DFT results

[GGA-PBEsol] TaPb2CGe2 (space group P3m1): heat of formation = 0.73 eV atom⁻¹
[LDA] As2 In5 N1 P2 (space group R3m, #160) (remark: doubtful: it includes the strain energy of another functional's geometry): heat of formation = -0.09 eV atom⁻¹
[r²SCAN] Lu1 O3 Sc1 (space group R-3c, #167): heat of formation = -3.60 eV atom⁻¹
[SevenNet-l3i5 (machine-learned potential)] C3 Hf2 Ta1 (space group P-3m1, #164): heat of formation = -0.92 eV atom⁻¹
[GGA-PBEsol] Ag1 Co1 Mg2 (space group P4/mmm, #123): heat of formation = 0.02 eV atom⁻¹
[SCAN] Ca1 O6 Pb1 Ti2 (space group P4mm, #99) (remark: doubtful: it includes the strain energy of another functional's geometry): heat of formation = -3.01 eV atom⁻¹
[LDA] C2 Fe3 (space group Pnma, #62) (remark: doubtful: it includes the strain energy of another functional's geometry): heat of formation = 0.02 eV atom⁻¹
[GGA-PBEsol] Cu2CoSiTe4 (space group I-42m) (remark: not the ground state; doubtful: it includes the strain energy of another functional's geometry): heat of formation = 0.08 eV atom⁻¹
[GGA-PBE] Ge4 Pb3 Sn1 (space group Pmm2, #25): heat of formation = 0.19 eV atom⁻¹
[GGA-PBEsol] Pt1 Te1 (space group P42/mmc, #131): heat of formation = -0.18 eV atom⁻¹
[vdW-DF-cx] Ge1 Si9 Ta1 W4 (space group I4mm, #107) (remark: doubtful: it includes the strain energy of another functional's geometry): heat of formation = -0.34 eV atom⁻¹
[r²SCAN] Ge4 Mo1 Ni1 (space group R-3m, #166): heat of formation = 0.11 eV atom⁻¹
[PET-OMat-S (machine-learned potential)] Mn3 Si1 (space group Pm-3m, #221): heat of formation = -0.31 eV atom⁻¹ [measured: Mn3 Si1 (Fm-3m): formation enthalpy = -25.6 kcal/mol (298 K)]
[LDA] Ir1 Ni3 Si4 (space group Pm, #6): heat of formation = -0.65 eV atom⁻¹
[r²SCAN] Cd2 Mg2 Se1 Te3 (space group Pmmm, #47): heat of formation = -0.76 eV atom⁻¹
[optB86b-vdW] Sn2 Te3 Zn1 (space group P-3m1, #164) (remark: doubtful: it includes the strain energy of another functional's geometry): heat of formation = -0.25 eV atom⁻¹
[PET-OMat-S (machine-learned potential)] Ge3 Ir2 Ni2 Si1 (space group Pm, #6): heat of formation = -0.38 eV atom⁻¹
[LDA] ScV2N2Cl (space group P-6m2) (remark: doubtful: it includes the strain energy of another functional's geometry): heat of formation = -1.40 eV atom⁻¹
[MACE-MPA-0 (machine-learned potential)] O4 Se1 Sn1 (space group Pnma, #62): heat of formation = -1.06 eV atom⁻¹
[PBE+U] Co1 O8 V4 Zn1 (space group I-4, #82): heat of formation = -2.30 eV atom⁻¹
[RPBE] Lu2CdS4 thiospinel (remark: doubtful: it includes the strain energy of another functional's geometry): heat of formation = -1.57 eV atom⁻¹
[GGA-PBE] ZrSSe, sheet: heat of formation = -1.47 eV atom⁻¹
[GGA-PBEsol] TiNbS4 (space group Cmmm): heat of formation = -1.11 eV atom⁻¹
[PET-OMAD-S (machine-learned potential)] Al1 As1 Bi1 Ga1 (space group Pmm2, #25): heat of formation = -0.08 eV atom⁻¹
[AM05] antifluorite Ir2P: heat of formation = -0.45 eV atom⁻¹
[r²SCAN] As3 Bi1 In12 P6 Sb2 (space group P1, #1) (remark: doubtful: it includes the strain energy of another functional's geometry): heat of formation = -0.28 eV atom⁻¹
[MACE-MPA-0 (machine-learned potential)] Cd1 Cl1 Hg1 Sb1 (space group P3m1, #156): heat of formation = -0.27 eV atom⁻¹
[PBE+U] CrMnSb2O6 (space group R3): heat of formation = -1.84 eV atom⁻¹
[GGA-PBE] B3 Ga2 N6 Sc1 (space group P3m1, #156): heat of formation = -0.50 eV atom⁻¹
[GGA-PBEsol] Si1 Te3 Zn1 (space group R3c, #161) (remark: doubtful: it includes the strain energy of another functional's geometry): heat of formation = 0.03 eV atom⁻¹
[GGA-PBEsol] Ba3 S6 Y2 (space group I4/mmm, #139): heat of formation = -2.06 eV atom⁻¹
[PET-OMat-S+D3(BJ) (machine-learned potential)] Bi1 S3 Sb3 Te3 (space group R3m, #160): heat of formation = -0.22 eV atom⁻¹